DFT results

With rev-vdW-DF2, we obtain for the surface reaction cyclo[CH(SiH3)CHCHCHCH](ads) → cyclo[CH(SiH2)CHCHCHCH](ads) + H(ads) on CoSi(100) with mixed Co/Si termination (remark: not checked against measurements) a surface reaction energy ΔE, each adsorbate in its own cell of -0.72 eV.

With HSE06-D3(BJ)//r²SCAN+rVV10, we obtain for the reaction O-H* + RuO4 → O-RuO3(OH)* at a full inhibitor layer of trimethoxy(propyl)silane (bound by Si(nPr)(OMe)3 + H* → SiC5H13O2* + CH4O; 2.8 per nm²) on non-crystalline SiO2 with 4.1 surface OH groups per square nanometer (1.45 nm² cell) (remark: not checked against measurements; its electronic state is in doubt; one patch of a glass that a learned potential made; the slab has a lower form) a reaction energy before product desorption, relative to the separated reactants of 1.75 eV.

Calculations on the reaction Ge2H6(g) → GeH3* + GeH3* (dissociative adsorption; the two halves go to facing atoms of two dimer rows) at whichever two nearby dimer atoms give the lowest path (bare Si and bare Si) on clean Si(001)-2×1, strained by −1.5% in its plane (2.29 nm² cell) with r²SCAN+rVV10 (remark: not checked against measurements; a state with two lone dangling bonds may have a lower, spin-polarized form) yield an E(product) − E(separated reactants) of -2.16 eV.

Calculations on breakdown of CCHCHCCHO already adsorbed on iridium (111) into CHCHCCHO* and adsorbed C with optB88-vdW//rev-vdW-DF2 (remark: not checked against measurements) yield a surface reaction energy ΔE, each adsorbate in its own cell of 0.17 eV.

With RPBE//rev-vdW-DF2, we obtain for CHNH2* → CNH2* + H* on the Al-terminated Al3Ta(110) surface (remark: not checked against measurements) a surface reaction energy ΔE, each adsorbate in its own cell of 0.82 eV.

Calculations on the reaction SiH2(g) → SiH2* (addition to dangling bonds; one Si atom bonds to the bare site) at a bare Si atom at a step's edge on 4H-polytype SiC, (000-1) surface with bilayer steps, remaining dangling bonds terminated by H (a neighbouring Si bears H, 2.62 nm² cell) with ωB97M-V//r²SCAN+rVV10 (remark: not checked against measurements; a structure isn't fully relaxed) yield an E(product) − E(separated reactants) of -2.52 eV.

Calculations on the reaction CH3OH* → CH3* + OH* on Si-terminated MnP-type RhSi(011) (axes b < a < c) with optB88-vdW//rev-vdW-DF2 (remark: not checked against measurements) yield a surface reaction energy ΔE, each adsorbate in its own cell of -1.76 eV.

Calculations on the reaction N-H* + Ru(tmm)(CO)3 → N-Ru(CO)3(tmm·H)* (Ru(tmm)(CO)3 = tricarbonyl(trimethylenemethane)ruthenium) at a full inhibitor layer of butanal (bound by butanal → C4H8O*; 0.9 per nm²) on amorphous Si3N4 film surface with NH2 and NH site densities of 4.3 and 4.3 nm⁻², respectively (1.16 nm² cell) with r²SCAN+rVV10 (remark: not checked against measurements; its edge-sharing tetrahedra may be unusually reactive; one patch of a glass that a learned potential made; the slab has a lower form) yield a reaction energy before product desorption, relative to the separated reactants of -0.32 eV.

With rev-vdW-DF2//r²SCAN+rVV10, we obtain for the reaction AlEt3 → C6H14Al* + H* (by C-H scission; AlEt3 = triethylaluminium) on clean molybdenum (110) surface (1.12 nm² cell) (remark: not checked against measurements) an E(adsorbed products) − E(separated reactants), with the surface annealed of -3.16 eV.

Calculations on the reaction Si-CH3 + H2S → Si-SH + CH4 of one molecule with one Si-CH3 bond in OSG network (SiCOH) of composition Si27C18O45H54 with 1.5 silicon atoms per CH3 group (at one 1.83 Å bond picked as typical, with the attacked Si bonded to 3 O and 1 C, and the leaving C to 3 H and 1 Si at angles of 109°, 110° and 113° to the bond) with rev-vdW-DF2 on r²SCAN+rVV10 geometries (remark: the same calculation in r2SCAN+rVV10 missed its lab check on reaction energies; the glass is a bond-switching model) yield a ΔE_rxn (vs. free molecule + empty glass, by-product removed to the gas phase, negative = favourable) of -0.63 eV.

With r²SCAN+rVV10//rev-vdW-DF2, we obtain for the reaction SiCl2* → SiCl* + Cl* on Ni(111) (remark: not checked against measurements) a surface reaction energy ΔE, each adsorbate in its own cell of -0.67 eV.

With RPBE//rev-vdW-DF2, we obtain for the elementary step Si3H8* + * → SiH3SiH2* + SiH3* on Si-terminated CoSi2(111) (remark: not checked against measurements; an adsorbed state has a lower form, perhaps behind a barrier; a bond is so stretched that an adsorbate may be little more than its pieces) a surface reaction energy ΔE, each adsorbate in its own cell of -1.48 eV.

Calculations on the loss of I from Al(CH3CH(CH3)O)I* forming Al(CH3CH(CH3)O)* and I* over Al3Ti(110) (Al-terminated) with optB88-vdW//rev-vdW-DF2 (remark: this method puts whole depositions too far uphill) yield a surface reaction energy ΔE, each adsorbate in its own cell of 0.80 eV.

Calculations on Ta(HBr)(NH)Br* → Ta(NH)Br* + HBr* on the N-terminated ε-TaN(10-11) surface with r²SCAN+rVV10//rev-vdW-DF2 (remark: this method puts whole depositions too far uphill) yield a surface reaction energy ΔE, each adsorbate in its own cell of -0.43 eV.

With optB88-vdW//rev-vdW-DF2, we obtain for the reaction CH3C(CH3)N* → CH3C(CH2)N* + H* on Al/Ni-terminated NiAl(110) (remark: not checked against measurements) a surface reaction energy ΔE, each adsorbate in its own cell of 0.39 eV.

With r²SCAN+rVV10, we obtain for the reaction HfCp2Me2 → Hf(C5H5)2Me* + Me* (HfCp2Me2 = bis(cyclopentadienyl)dimethylhafnium) at a full inhibitor layer of butanal (bound by butanal → C4H7O* + ½ H2; 4.0 per nm²) on bare W(110) (1.48 nm² cell) (remark: not checked against measurements; a product has no bond to the surface, and might desorb; other bonds change too; the inhibitors move aside, over an unknown barrier) a reaction energy before product desorption, relative to the separated reactants of -2.05 eV.

With r²SCAN on r²SCAN+rVV10 geometries, we obtain for the reaction Si-C + HBr → Si-Br + H-C of one molecule with one Si-C bond in amorphous hydrogenated silicon carbonitride (a-SiCN:H) containing 39 at.% hydrogen (Si36N22C28H54 model) (lowest found in a search over such bonds) (remark: the same calculation in r2SCAN+rVV10 missed its lab check on reaction energies; the glass is a bond-switching model) an overall reaction energy from the free gas molecule and guest-free glass to the product (negative if downhill) of -1.29 eV.

With r²SCAN+rVV10, we obtain for the reaction Hf(NMe2)4 → C8H23HfN4* + H* (by C-H scission; Hf(NMe2)4 = tetrakis(dimethylamido)hafnium) on clean ruthenium (0001) surface (1.01 nm² cell) (remark: not checked against measurements) a reaction energy before product desorption, relative to the separated reactants of -4.51 eV.

With rev-vdW-DF2//r²SCAN+rVV10, we obtain for the reaction O-H* + SiMe2(NMe2)2 → O-SiMe2(NMe2)* + HNMe2 (SiMe2(NMe2)2 = bis(dimethylamino)dimethylsilane) on model native oxide of Cu: Cu2O(100), bridging OH coverage 5.6 per nm² (1.43 nm² cell) (remark: not checked against measurements) a reaction energy before product desorption, relative to the separated reactants of -1.37 eV, a ΔE_rxn (separated reactants → separated products) of -1.00 eV and a reaction energy for desorption of the gaseous product of 0.37 eV.

Calculations on the reaction CH3* → CH2* + H* on Al-terminated RuAl(100) precovered with 5.6 CH3 per nm² (1.07 nm² cell) with rev-vdW-DF2 (remark: not checked against measurements; the layer rearranges into a higher form than its reference, and a lower one may exist) yield a surface reaction energy ΔE, each adsorbate in its own cell of 0.68 eV.

With r²SCAN+rVV10, we obtain for the reaction Hthd → C11H19O2* + H* (by C-H scission, with the H going to the surface's N; Hthd = 2,2,6,6-tetramethyl-3,5-heptanedione (enol)) on TiN(100) (clean surface) (1.78 nm² cell) (remark: not checked against measurements) a reaction energy before product desorption, relative to the separated reactants of -0.36 eV.

With RPBE//r²SCAN+rVV10, we obtain for the reaction OH* + aniline → NHPh* + H2O (surface group's replacement) on hydroxylated wurtzite ZnO(0001), with 5.6 bridging OH per nm² (1.08 nm² cell) (remark: not checked against measurements; the polar slab has an unscreened field; the product isn't quite the equation's) a ΔE_rxn from the separated reactants to the separated products of 0.89 eV, an energy of the adsorbed products relative to the separated reactants, before desorption of -0.07 eV and an energy cost of desorbing the gaseous product from the surface of 0.96 eV.

With optB88-vdW//rev-vdW-DF2, we obtain for CH3CHCH* dissociation to CH3CCH* + H* on the HfN(100) surface exposing both Hf and N (remark: not checked against measurements; the program warned about an electronic state) a surface reaction energy ΔE, each adsorbate in its own cell of 0.24 eV.

Calculations on the reaction HfCl4 → HfCl3* + Cl* on clean copper (110) surface (1.08 nm² cell) with RPBE//r²SCAN+rVV10 (remark: not checked against measurements) yield an E(adsorbed products) − E(separated reactants), with the surface annealed of 0.15 eV.

Calculations on SiO* → O* + Si* on Al-terminated θ-CuAl2(001) with RPBE//rev-vdW-DF2 (remark: not checked against measurements) yield a surface reaction energy ΔE, each adsorbate in its own cell of -1.27 eV.

With RPBE//rev-vdW-DF2, we obtain for the loss of one O atom from adsorbed CH2C(O)O to the Pt(111) surface, leaving CH2CO* and O* (remark: not checked against measurements) a surface reaction energy ΔE, each adsorbate in its own cell of -0.04 eV.

With ωB97M-V//r²SCAN+rVV10, we obtain for the reaction MoO2Cl2 → MoO2Cl* + Cl* on non-crystalline TiO2 with 4.1 surface OH groups per square nanometer (1.46 nm² cell) (remark: not checked against measurements; one patch of a glass that a learned potential made) a reaction energy before product desorption, relative to the separated reactants of -1.03 eV.

With rev-vdW-DF2//r²SCAN+rVV10, we obtain for the etch step *TaCl3 + *Cl → TaCl4(g) (the Ta is an adatom, and takes Cl from the terrace) on Ta(110) with 3.3 Cl per nm² on its terrace (1.23 nm² cell) (remark: not checked against measurements; the open-shell product is less sure) an E_rxn to the isolated products of 4.90 eV and a ΔE_des of the volatile product from its most stable adsorbed configuration located of 4.55 eV.

Calculations on the reaction IrH(CO)3* → Ir(CO)3* + H* on Al/Ir-terminated IrAl(110) with r²SCAN+rVV10//rev-vdW-DF2 (remark: this method puts whole depositions too far uphill) yield a surface reaction energy ΔE, each adsorbate in its own cell of -0.64 eV.

With RPBE//rev-vdW-DF2, we obtain for the reaction SiH3N(CH3)2* → N(CH3)2* + SiH3* on Si-terminated Mo5Si3(110) (remark: not checked against measurements) a surface reaction energy ΔE, each adsorbate in its own cell of -0.58 eV.

With optB88-vdW//rev-vdW-DF2, we obtain for the reaction cyclo[CH2CHCHCHCHCH]* → C6H6* + H* on Rh(211) (remark: not checked against measurements) a surface reaction energy ΔE, each adsorbate in its own cell of -0.55 eV.

With HSE06-D3(BJ)//r²SCAN+rVV10, we obtain for the reaction PH3(g) → PH2* + H* (dissociative adsorption; PH2 goes to the Si atom and H to the As atom) at the two atoms of one dimer (bare Si and bare As) on clean Si(001)-2×1 (2.36 nm² cell) (remark: not checked against measurements; its electronic state is in doubt) an E(product) − E(separated reactants) of -1.17 eV.